Computed values

| Crystal | Space group | Functional | Result |
|---|---|---|---|
| tetragonal Ag1 Ba2 O6 Pu1 | I4/m | DFT (r2SCAN) | effective mass of conduction electrons within the a–b plane 7.8 m₀; m$_e$* along c 14 m₀ |
| hexagonal H3 Nb4 S8 | P$\bar{6}$m2 | r2SCAN+rVV10 | effective mass of conduction electrons within the a–b plane 2.2 m₀ |
| triclinic C$_{24}$H$_{20}$CdN$_{10}$O$_6$ | P$\bar{1}$ | r2SCAN+rVV10 | electron effective mass along a direction 5° from [1$\bar{1}$0] 1.2 m₀; effective electron mass at 6° to the c direction 24 m₀; electron effective mass along a direction 18° from [110] 28 m₀ |
| monoclinic C$_4$H$_3$N$_5$ | P2$_1$/c | r2SCAN+rVV10 | m$_e$* (28° from a*) 3.0 m₀; electron effective mass along a direction 3° from [10$\bar{1}$] 14 m₀; m$_e$*[010] 15 m₀ |